Calculated properties

Q: What does r2SCAN give for ZnKP (P6$_3$/mmc, hexagonal) (calculated at 600 K)?
A: The cubic anharmonicity of the forces at classical thermal amplitudes as a percentage of the harmonic term is 28, the 100 × τ$_{4ph}$⁻¹/τ$_{total}$⁻¹ for heat-carrying modes is 31 and the percent of lattice heat conduction due to interband phonon tunneling is 4.